PET-OMat-S (machine-learned potential) predicts that monoclinic SnGe3SeSTe2 (Pm) has a Hill-averaged shear modulus G_H of 17.32 GPa, a Hill Young's modulus E_H of 39.21 GPa, a maximum phonon frequency at Γ (simulation cell) of 253.1 1/cm, an enthalpy of mixing ΔH_mix from the R3m end members SnGe3Se2Te2 and SnGe3S2Te2 of 1.014 meV/atom, a ν (Hill average) of 0.132 and a polycrystalline longitudinal elastic wave velocity v_l of 2.787 km/s.

rev-vdW-DF2 predicts that monoclinic Ca2ZnNSb (P21/m) (remark: doubtful: it includes the strain energy of another functional's geometry) has an E_form of -0.87 eV/atom.

PET-OMat-S (machine-learned potential) predicts that Sr2MgP2 (Cmc21) has an elastic-constant Debye temperature T_D of 324.7 K.

HISS predicts that triclinic La4Al3GaO12 (P-1) (remark: doubtful) has a hole conductivity effective mass (directional harmonic mean) of 1.463 m₀.